Q: What does PBEsol+D3 give for ordered AlSe₀.₅S₀.₅ (R3m, rhombohedral) (remark: without LO-TO splitting)?
A: The highest zone-center phonon is 489 cm⁻¹.

Task: estimate the SevenNet-l3i5 (machine-learned potential) result for CsGa6 (Pm-3m) (remark: without LO-TO splitting).
Answer: highest zone-center phonon 308 cm⁻¹

Q: What does PBEsol give for Np (neptunium) (P4/nmm, tetragonal) (+2% equibiaxial strain in (001)) (remark: without LO-TO splitting)?
A: The highest zone-center phonon is 134 cm⁻¹.

Task: estimate the CHGNet 0.3.0 (machine-learned potential) result for BaGeV2O8 (P-3m1) (remark: without LO-TO splitting).
Answer: highest zone-center phonon 901 cm⁻¹

Task: estimate the MACE-MPA-0 (machine-learned potential) result for VTiAs₂ (Pmc2₁, orthorhombic) (remark: without LO-TO splitting).
Answer: highest zone-center phonon 219 cm⁻¹

Q: What does SevenNet-l3i5 (machine-learned potential) give for Ni₅CuP (P4/mmm, tetragonal) (remark: without LO-TO splitting)?
A: The highest zone-center phonon is 340 cm⁻¹.

Task: estimate the HSE06 result for Ir₄Cd₃Si (I4/mmm, tetragonal) (remark: without LO-TO splitting).
Answer: highest zone-center phonon 264 cm⁻¹

Q: What does MACE-MPA-0+D3(BJ) (machine-learned potential) give for La₂OS₂ (P4/nmm, tetragonal) (remark: without LO-TO splitting)?
A: The highest zone-center phonon is 497 cm⁻¹.

Q: What does HSE06 give for ScAuAg (I4mm, tetragonal) (remark: without LO-TO splitting)?
A: The highest zone-center phonon is 218 cm⁻¹.

Task: estimate the PBEsol result for Mn₂Ti₂CSi₂ (I4/mmm, tetragonal) (remark: without LO-TO splitting).
Answer: highest zone-center phonon 776 cm⁻¹

Q: What does SevenNet-l3i5 (machine-learned potential) give for Pb₃NiN₂O (P4/mmm, tetragonal) (remark: doubtful: it relaxed to a cell whose proportions differ from the given one's by over 8%; without LO-TO splitting)?
A: The highest zone-center phonon is 615 cm⁻¹.

Q: What does SevenNet-l3i5 (machine-learned potential) give for NaAg₃TiTe₄ (P4̄3m, cubic) (remark: without LO-TO splitting)?
A: The highest zone-center phonon is 243 cm⁻¹.

Q: What does LDA give for ScTiFe₂C (P4/mmm, tetragonal) (remark: without LO-TO splitting)?
A: The highest zone-center phonon is 757 cm⁻¹.

Task: estimate the PBEsol result for LaCuOS (lanthanum copper oxysulfide) (P4/nmm, tetragonal) (remark: without LO-TO splitting).
Answer: highest zone-center phonon 464 cm⁻¹

Q: What does PET-MAD-S 1.6 (machine-learned potential) give for Na5InF8 (C2/m) (remark: without LO-TO splitting)?
A: The highest zone-center phonon is 471 cm⁻¹.

Task: estimate the PBEsol result for Y₅ScPt₃Pd₃ (Imm2, orthorhombic) (remark: without LO-TO splitting).
Answer: highest zone-center phonon 215 cm⁻¹